Simulation summary

A Ga atom (bonded to 4 O; 3.80 Å from the defect) at interstitial H (charge -1; as a hydroxyl; nearest metals Ga at 2.4 Å, Zn at 2.6 Å, In at 2.9 Å, Zn at 3.0 Å and Zn at 3.0 Å) in amorphous In-Ga-Zn-O (In:Ga:Zn = 1:3:2) was studied in LAK on r2SCAN geometries (remark: such values missed their lab check; a learned potential made the glass; metals trap two of the electrons, and in HSE06 such forms are almost never as stable as charge +1; includes a lasting rearrangement of the glass), where its ⁷¹Ga QCC (C_Q) equals -13.6 MHz.

Within RPBE on rescaled rev-vdW-DF2 geometries, Zn-doped Ru(10$\bar{1}$0) (one substitutional Zn in the topmost layer) (remark: the same calculation in rev-vdW-DF2 missed its lab check on pure metals) is found to have a substitution energy of Zn for Ru relative to bulk Zn and bulk Ru of -0.91 eV and a solute segregation energy (zero at the corresponding site 4.6 Å deep, negative where this site is more stable) of -1.38 eV.

Within HSE06 on r2SCAN geometries, a Ga atom (bonded to 4 O; 3.73 Å from the defect) at an O vacancy holding one H (charge +1; as H on metal; the missing O was bonded to 3 In and 1 Zn; nearest metals Zn at 1.8 Å, In at 2.2 Å, In at 2.3 Å, In at 2.5 Å and Zn at 3.0 Å) in amorphous InGaZnO4 (remark: such values missed their lab check; a learned potential made the glass) is found to have a ⁷¹Ga QCC (C_Q) of 12.3 MHz.

gaseous LiF (name: lithium fluoride) was studied in ωB97X-D3(BJ), where its Hirshfeld charge on Li equals 0.62 e and its Hirshfeld charge on F equals -0.62 e.

The hydrogen interstitial in α-stannous oxide (space group P4/nmm) was studied in HSE06 (remark: a further charge may be stable; this method missed its lab check), where its most positive thermodynamically stable charge state equals 1 e and its lowest stable defect charge state equals 0.00 e.

Within ωB97M-V/C-PCM//B3LYP-D4, the aqueous cleavage of the Si-O bond of SiF3-OSi(OSiH3)3 (a cluster model of SiO2) by HF with H3O⁺ (3 further explicit waters, etchant at 1 mol/L, its parts already together, associative path) (remark: this method missed its lab check) is found to have a Gibbs free energy of association of the separated reactants into the reactant complex at 25 °C of 43.1 kJ mol⁻¹, a Gibbs energy of activation for TS1 measured from the separated reactants (Si-F formation and H transfer, 25 °C) of 57.8 kJ mol⁻¹, a relative Gibbs energy of intermediate 1 (adduct, 25 °C, separated reactants = 0) of 57.1 kJ mol⁻¹, a ΔG$_{TS2}$ relative to the free reactants (Si-O bond forming, T = 25 °C) of 62.4 kJ mol⁻¹, a Gibbs free energy of the second intermediate (adduct) relative to the separated reactants at 25 °C of 54.5 kJ mol⁻¹ and a Gibbs free energy of the third intermediate (adduct) relative to the separated reactants at 25 °C of 45.9 kJ mol⁻¹.

F-covered InP(110) at a coverage of 4.1 F atoms/nm², starting from the clean surface (A = 1.47 nm² per surface cell) was studied in RPBE//r2SCAN+rVV10 (remark: a rebuilt layer, which a real surface needn't reach; r2SCAN+rVV10 missed its lab check on level shifts), where its shift of the vacuum level from the unmodified surface, relative to the potential deep in the slab equals 0.06 eV.

Within rev-vdW-DF2, the dissociation of SiI$_3$N(C(CH$_3$)(NCH(CH$_3$)$_2$))(CH(CH$_3$)$_2$)* into SiI$_2$N(C(CH$_3$)(NCH(CH$_3$)$_2$))(CH(CH$_3$)$_2$)* and I* on Ni-terminated δ-Ni$_2$Si(100) (b < a < c setting) (remark: this method missed its lab check; a lower, chelated state may have been missed; further bonds break past the saddle) is found to have a barrier height from the adsorbed reactant to the transition state of 0.08 eV.